Calculated properties

Q: What does r2SCAN+rVV10 give for BaLaSb [I4/mmm]?
A: The calculated band gap is 0.00 eV.

Q: What does HSE06 give for EuAg7GaSn3Te4Se8 [P1]?
A: The calculated band gap is 0.78 eV.

Q: What does DD-r2SCANH with spin-orbit coupling give for Cs2GeSe3 [C2/m]?
A: The calculated band gap is 3.63 eV.

Task: estimate the HSE06 result for BaCN2 [R3c].
Answer: calculated band gap 3.83 eV

Q: What does r²SCAN give for CoGeTe [R3]?
A: The calculated band gap is 0.00 eV.
Experimentally, CoGeTe (orthorhombic, Pbca) has a band gap of 0.6 eV (approximate).

Q: What does r2SCAN+U give for Sr2CoWO6 [P21/c]?
A: The calculated band gap is 2.64 eV.

Q: What does PBE0 give for CsK2B6O10Br [Cm]?
A: The calculated band gap is 7.20 eV.

Q: What does HSE06 give for CaMgSi2O6 diopside?
A: The calculated band gap is 7.08 eV.